Simulation summary

formula; space group; method; remark; result
Al4AsSb3; R3m; HSE06; doubtful: it includes the strain energy of another functional's geometry; ΔH_f -0.3 eV atom⁻¹
inverse Heusler Fe2CoGe; -; PBEsol; -; bulk modulus B 226 GPa
barium dititanate; Pnma; PBEsol; -; hole effective mass (harmonic mean over directions) 6.927 m0
Ti4PbSiN2; P2/m; HISS; -; average volume per atom 13 Å^3/atom